Simulation summary

r²SCAN with spin–orbit coupling run on C5H5Ag2Cl2NS [P21/c] finished: valence spin splitting = 0.00 meV, valence spin splitting coefficient α = 0.00 eV Å, conduction spin splitting = 0.00 meV, conduction spin splitting coefficient α = 0.00 eV Å
r²SCAN with spin–orbit coupling run on ordered Sn0.5Si0.5F3 [C2/c] finished: valence spin splitting = 0.00 meV, valence spin splitting coefficient α = 0.00 eV Å, conduction spin splitting = 0.00 meV, conduction spin splitting coefficient α = 0.00 eV Å
r²SCAN with spin–orbit coupling run on SrCaAg2F6 [P21/c] finished: valence spin splitting = 0.00 meV, valence spin splitting coefficient α = 0.00 eV Å, conduction spin splitting = 0.00 meV, conduction spin splitting coefficient α = 0.00 eV Å
r²SCAN with spin–orbit coupling run on rubidium carnallite (RbMgCl3·6H2O) finished: valence spin splitting = 0.00 meV, valence spin splitting coefficient α = 0.00 eV Å, conduction spin splitting = 0.00 meV, conduction spin splitting coefficient α = 0.00 eV Å
r²SCAN with spin–orbit coupling run on V2MoO8 [Cm] finished: valence spin splitting = 0.00 meV, conduction spin splitting = 0.00 meV
r²SCAN with spin–orbit coupling run on KTlAl2Cl8 [R-3] finished: valence spin splitting = 0.00 meV, valence spin splitting coefficient α = 0.00 eV Å, conduction spin splitting = 0.00 meV, conduction spin splitting coefficient α = 0.00 eV Å
r²SCAN with spin–orbit coupling run on C6H11NO3 [P21] finished: valence spin splitting = 0.00 meV, conduction spin splitting = 0.00 meV
r²SCAN with spin–orbit coupling run on Sn(CH3)2(SCN)2 [Pmmn] finished: valence spin splitting = 0.00 meV, valence spin splitting coefficient α = 0.00 eV Å, conduction spin splitting = 0.00 meV, conduction spin splitting coefficient α = 0.00 eV Å
r²SCAN with spin–orbit coupling run on CdS [P63mc] finished: valence spin splitting = 0.00 meV, conduction spin splitting = 0.00 meV
r²SCAN with spin–orbit coupling run on SrGaO(BO3) [Pccn] finished: valence spin splitting = 0.00 meV, valence spin splitting coefficient α = 0.00 eV Å, conduction spin splitting = 0.00 meV, conduction spin splitting coefficient α = 0.00 eV Å
r²SCAN with spin–orbit coupling run on TlHgPF6 [Cm] finished: valence spin splitting = 0.00 meV, valence spin splitting coefficient α = 0.13 eV Å, conduction spin splitting = 380 meV
r²SCAN with spin–orbit coupling run on Ba2LaGaS5 [P-1] finished: valence spin splitting = 0.00 meV, valence spin splitting coefficient α = 0.00 eV Å, conduction spin splitting = 0.00 meV, conduction spin splitting coefficient α = 0.00 eV Å
r²SCAN with spin–orbit coupling run on Li4SnSe4 [Pnma] finished: valence spin splitting = 0.00 meV, valence spin splitting coefficient α = 0.00 eV Å, conduction spin splitting = 0.00 meV, conduction spin splitting coefficient α = 0.00 eV Å
r²SCAN with spin–orbit coupling run on Cs2Li2ZnF6 [R-3m] finished: valence spin splitting = 0.00 meV, valence spin splitting coefficient α = 0.00 eV Å, conduction spin splitting = 0.00 meV, conduction spin splitting coefficient α = 0.00 eV Å
r²SCAN with spin–orbit coupling run on Na4BeP2 [R-3m] finished: valence spin splitting = 0.00 meV, valence spin splitting coefficient α = 0.00 eV Å, conduction spin splitting = 0.00 meV, conduction spin splitting coefficient α = 0.00 eV Å
r²SCAN with spin–orbit coupling run on CDO-type zeolite SiO2 [Cmcm] finished: valence spin splitting = 0.00 meV, valence spin splitting coefficient α = 0.00 eV Å, conduction spin splitting = 0.00 meV, conduction spin splitting coefficient α = 0.00 eV Å